Computed values

formula, space group, case, method, remark, result
orthorhombic LaLuNiCu, Amm2, -, SCAN, -, density of states within about 0.2 eV of the Fermi level 0.726 states/eV per atom; mean Fermi velocity 3.531 10⁵ m/s
WC-type zirconium monotelluride, -, -, DFT-PBEsol, -, density of states within about 0.2 eV of the Fermi level 0.144 states/eV per atom
hexagonal LaAlSi, P-6m2, on the lattice of LaAlGe, DFT (LDA), -, density of states within about 0.2 eV of the Fermi level 0.163 states/eV per atom
tetragonal YTa2Ni2, I4/mmm, -, DFT (r2SCAN), -, density of states within about 0.2 eV of the Fermi level 1.349 states/eV per atom
tetragonal GeNb2GaSb2, P-4m2, -, rev-vdW-DF2, -, density of states within about 0.2 eV of the Fermi level 0.366 states/eV per atom
Sc3MgO, Pm-3m, -, vdW-DF-C09, -, density of states within about 0.2 eV of the Fermi level 0.537 states/eV per atom
Y3ScC2S2, P3m1, -, TPSS, -, density of states within about 0.2 eV of the Fermi level 0.041 states/eV per atom
B2 LuZn, -, -, DFT (r2SCAN), -, density of states within about 0.2 eV of the Fermi level 0.653 states/eV per atom; mean Fermi velocity 5.246 10⁵ m/s
LaPtGe3, I4mm, +3% uniaxial strain along [001], DFT-PBEsol, -, "density of states within about 0.2 eV of the Fermi level 0.265 states/eV per atom; energy relative to the unstrained cell 5.916 meV/atom; uniaxial stress, positive in tension 3.165 GPa"
TiNb2Al2, P4/mbm, -, AM05, -, density of states within about 0.2 eV of the Fermi level 0.788 states/eV per atom
tetragonal Hf4Cr, I4/m, -, HSE12s, -, density of states within about 0.2 eV of the Fermi level 0.663 states/eV per atom
tetragonal CaMnSn, P4/nmm, -, DFT (r2SCAN), not the ground state, density of states within about 0.2 eV of the Fermi level 0.546 states/eV per atom; spin polarisation near the Fermi level -50.60 %; largest spin moment on one atom 4.337 μB
MoCo5, P-62m, -, hybrid DFT (HSE06), -, density of states within about 0.2 eV of the Fermi level 0.320 states/eV per atom; spin polarisation near the Fermi level -6.84 %; largest spin moment on one atom 2.053 μB
tetragonal HfIr, P4/mmm, -, vdW-DF3-opt1, -, density of states within about 0.2 eV of the Fermi level 0.788 states/eV per atom; mean Fermi velocity 5.018 10⁵ m/s
IrPt, P4/nmm, -, TM, -, density of states within about 0.2 eV of the Fermi level 1.119 states/eV per atom; mean Fermi velocity 4.502 10⁵ m/s
Ca3AlO, Pm-3m, -0.5% uniaxial strain along [110], SOGGA, -, density of states within about 0.2 eV of the Fermi level 0.701 states/eV per atom